{"compound": "Ta5NbO9Se3", "space_group": "P31m", "method": "PBE+D3(BJ)", "remark": "doubtful: the cell and its end members may not have kept one structure", "formation energy referenced to the P3m1 phases of Ta2O3Se and Nb2O3Se [meV/atom]": 2.439}